DFT results

We ran r2SCAN+rVV10 on an IrAl(001)/PbZr₀.₅Ti₀.₅O₃(001)/IrAl(001) capacitor (P4mm film, Ir-terminated electrodes) under short-circuit boundary conditions (16 cation planes thick, ending in (Zr,Ti)O2 below and PbO above, ordered alloy, CsCl-type IrAl strained to fit the film, abrupt single-domain model, polarized toward the top interface, planes counted from the interface that the polarization points away from) (remark: not checked against measurements; the electrode is strained by up to 5.7%) and found that its mean Bader charge per cation in cation plane 13 is 2.45 e, its mean Bader charge per cation in cation plane 14 is 1.40 e, its mean Bader charge per cation in cation plane 15 is 2.46 e and its mean Bader charge per cation in cation plane 16 is 1.04 e.